DFT (r2SCAN) run on V5Ge2Si (space group I4/mcm, tetragonal) finished: largest spin moment within a sphere = 0.77 μB, mean spin splitting in the top 1 eV of filled states = 0.013 eV, mean spin splitting in the bottom 1 eV of empty states = 0.017 eV, largest spin polarisation of a current = 0.0 %, best other order less best altermagnet = 6.4 meV per magnetic atom
r2SCAN+rVV10 run on PbGa2UCl8 (space group P2/m, monoclinic) finished: formation energy = -1.48 eV per atom
DFT (r2SCAN) run on NdSe2 (space group P4/nmm) finished: mean Bader charge (Nd) = 1.87 e, mean Bader charge (Se) = -0.94 e
r2SCAN+rVV10 run on RbYbInTe3 (space group Cmcm) finished: electrons per atom (filled shells, Rb 4p) = 6.0, band centre from the Fermi level (filled shells, Rb 4p) = -12.57 eV, electrons per atom (filled shells, Yb 5d) = 1.6, electrons per atom (filled shells, Yb 4f) = 13.8, band centre from the Fermi level (filled shells, Yb 4f) = -0.30 eV, electrons per atom (filled shells, In 5s) = 1.1
DFT (r2SCAN) run on Ba2InReO6 (space group Fm-3m, cubic) finished: formation energy = -2.39 eV per atom
DFT (r2SCAN) run on Sc2ZnAl3 (space group Fmmm, orthorhombic) finished: volume = 18.0 Å³ per atom
r2SCAN+rVV10 run on RbBrCl6 (space group C2/m) finished: hole mass (at 21° from the normal to the ab plane) = 1.5 m_e, hole mass (along b) = 2.2 m_e, hole mass (at 9° from [10−1]) = 5.2 m_e
DFT (r2SCAN) run on ordered Sc3Se0.5S1.5 (space group P21/m, monoclinic) finished: bulk modulus = 87 GPa
DFT (r2SCAN) run on Na2CrO4·4H2O (space group P21/c, monoclinic) finished: volume = 10.4 Å³ per atom
r2SCAN+rVV10 run on Rb2GeAs2 (space group Ibam, orthorhombic) finished: quadrupole coupling size (Ge) = 3.76 MHz, highest NQR line (Ge) = 0.587 MHz, field gradient Vzz (As) = -22.5 ×10²¹ V/m², field gradient's asymmetry (As) = 0.74, quadrupole coupling size (As) = 169 MHz, highest NQR line (As) = 91.8 MHz
r2SCAN+rVV10 run on Y6Rh2AsTe3 (space group C2/m, monoclinic) finished: electrons per atom (filled shells, Y 4d) = 1.9, band centre from the Fermi level (filled shells, Y 4d) = -2.74 eV, electrons per atom (filled shells, Rh 4d) = 8.5, band centre from the Fermi level (filled shells, Rh 4d) = -2.46 eV, electrons per atom (filled shells, As 4s) = 1.5, band centre from the Fermi level (filled shells, As 4s) = -10.97 eV
DFT (r2SCAN) run on Ta2PtGa3 (space group P63/mmc) finished: resistivity times mean free path along worst axis = 27.1 ×10⁻¹⁶ Ω m²
hybrid DFT (HSE06) run on Sr2AlRuO6 (space group Fm-3m) finished: calculated band gap = 1.87 eV
DFT (r2SCAN) run on fluorite-type holmium dihydride finished: colour CIELAB (L*) = 48, colour CIELAB (a*) = -14, colour CIELAB (b*) = -20, colour CIELAB (C*) = 24
hybrid DFT (HSE06) run on Mn3Cr2Si3O12 (space group Ia-3d) finished: sizes of the largest moments within atomic spheres (Mn) = 4.40 μB, sizes of the largest moments within atomic spheres (Cr) = 2.47 μB
DFT (r2SCAN) run on Zr2RuPtSb2 (space group I-42d, tetragonal) finished: electron density of states mass = 1.9 m_e, effective density of conduction states at 300 K = 6.6e+19 per cm³, distance to the next conduction band = 0.00 eV, hole mass = 1.0 m_e, hole density of states mass = 3.7 m_e, effective density of valence states at 300 K = 1.8e+20 per cm³
DFT (r2SCAN) run on Pd2Cu2Au5 (space group P-1) (remark: metallic, and in good metals electrons carry most of the heat) finished: bulk over shear modulus = 4.46, longitudinal sound speed = 3.67 km/s, transverse sound speed = 1.52 km/s, mean sound speed = 1.72 km/s, Debye temperature = 205 K, minimum lattice thermal conductivity = 0.60 W/(m K)
DFT (r2SCAN) run on Hf4CuZn3 (space group P4/mmm, tetragonal) finished: field gradient Vzz (Cu) = -1.33 ×10²¹ V/m², field gradient's asymmetry (Cu) = 0.00, quadrupole coupling size (Cu) = 7.08 MHz, highest NQR line (Cu) = 3.54 MHz
DFT (r2SCAN) run on Ta2Fe3Rh (space group P63/mmc, hexagonal) finished: plasma frequency = 2.39 eV, rms Fermi velocity = 1.87 ×10⁵ m/s, resistivity times mean free path = 18.0 ×10⁻¹⁶ Ω m², lowest plasma frequency = 1.83 eV, highest plasma frequency = 2.62 eV, resistivity times mean free path along best axis = 15.8 ×10⁻¹⁶ Ω m²
DFT (r2SCAN) run on Sc3Mg2Cu (space group P4/mmm, tetragonal) finished: interband ε2 (0.5 eV) = 64, interband ε2 (0.75 eV) = 42, interband ε2 (1 eV) = 36, interband ε2 (1.25 eV) = 22, interband ε2 (1.5 eV) = 19, interband ε2 (2 eV) = 13
DFT (r2SCAN) run on La2TaIr4Ge3 (space group P-4m2, tetragonal) finished: colour CIELAB (L*) = 71, colour CIELAB (a*) = 2, colour CIELAB (b*) = -4, colour CIELAB (C*) = 4
DFT (r2SCAN) run on Ni5Si2 (space group Cccm, orthorhombic) finished: electrons per atom (filled shells, Ni 3d) = 8.9, band centre from the Fermi level (filled shells, Ni 3d) = -2.20 eV, electrons per atom (filled shells, Si 3p) = 3.1, band centre from the Fermi level (filled shells, Si 3p) = -4.94 eV
r2SCAN+rVV10 run on HgMnAl4Se8 (space group P-4, tetragonal) finished: distance to the next valence band of its spin = 0.01 eV
DFT (r2SCAN) run on Ir2AgZn9 (space group P4/mmm) finished: mean Bader charge (Ir) = -1.02 e, mean Bader charge (Ag) = -0.33 e, mean Bader charge (Zn) = 0.26 e
r2SCAN+rVV10 run on YMgAlSe4 (space group Imma, orthorhombic) finished: elastic constant (C11) = 114 GPa, elastic constant (C12) = 37.4 GPa, elastic constant (C13) = 49.3 GPa, elastic constant (C22) = 112 GPa, elastic constant (C23) = 53.9 GPa, elastic constant (C33) = 93.9 GPa
r2SCAN shifted to the HSE06 gap run on NaCrP2S6 (space group P21/c, monoclinic) finished: onset of direct absorption at 1 per μm = 2.87 eV, calculated onset above band gap = 0.01 eV, onset of direct absorption at 10 per μm = 3.00 eV, direct absorption at 589 nm = 0.00 per μm, efficiency of an ideal solar cell 0.5 μm thick by direct absorption = 6.1 %
DFT (r2SCAN) run on ScHf5Zn6 (space group Immm, orthorhombic) finished: mean Bader basin volume (Sc) = 11.5 Å³, mean Bader basin volume (Hf) = 16.9 Å³, mean Bader basin volume (Zn) = 19.4 Å³
DFT (r2SCAN) run on LaPd6Sb4 (space group P-6m2, hexagonal) finished: mean Bader basin volume (La) = 22.7 Å³, mean Bader basin volume (Pd) = 18.6 Å³, mean Bader basin volume (Sb) = 21.0 Å³
r2SCAN+rVV10 run on C10H9Cl2NO3 (space group P-1, triclinic) finished: mean Bader basin volume (C) = 9.5 Å³, mean Bader basin volume (H) = 6.2 Å³, mean Bader basin volume (O) = 15.0 Å³, mean Bader basin volume (N) = 6.9 Å³, mean Bader basin volume (Cl) = 28.6 Å³
DFT (r2SCAN) run on Ti2MoP2 (space group P4/mbm, tetragonal) finished: volume = 14.1 Å³ per atom
DFT (r2SCAN) run on YIrGa3 (space group P21/m) finished: states at the Fermi level per eV per atom of its element (Y 4d) = 0.59, states at the Fermi level per eV per atom of its element (Ir 5d) = 0.43, states at the Fermi level per eV per atom of its element (Ga 4s) = 0.044, states at the Fermi level per eV per atom of its element (Ga 4p) = 0.24
DFT (r2SCAN) run on Ti5SbP2 (space group I4/mcm, tetragonal) finished: reflectance (450 nm) = 42 %, reflectance (550 nm) = 49 %, reflectance (633 nm) = 54 %, reflectance (650 nm) = 54 %